Simulation summary

Compound  Space group  Case  Functional  Remark  Cleavage energy [J/m²]
tungstenite (WS2)  P63/mmc  two-dimensional structure, 3 layers  DFT (LDA)  -  0.30
ordered InTe0.5Se0.5  R3m  two-dimensional structure, 2 layers  PBE+D3(BJ)  -  0.32
romarchite (SnO)  -  two-dimensional structure, 4 layers  PBE+D3(BJ)  -  0.59
MoSeTe  Pm  two-dimensional structure, 1 layer  PBE+D3(BJ)  -  0.53
NbSSe  P63mc  two-dimensional structure, 3 layers  DFT-r2SCAN  doubtful: it includes the strain energy of another functional's geometry  0.01
Nb2W3S5Se5  Cm  two-dimensional structure, 1 layer  PET-MAD-S 1.6 (machine-learned potential)  doubtful: it includes the strain energy of another functional's geometry  0.02
ordered Hf0.75Zr0.25S2  P2/m  two-dimensional structure, 1 layer  PET-MAD-S 1.6+D3(BJ) (machine-learned potential)  -  0.34
ordered Sn0.5Ge0.5Se  Pmc21  two-dimensional structure, 4 layers  rev-vdW-DF2  -  0.57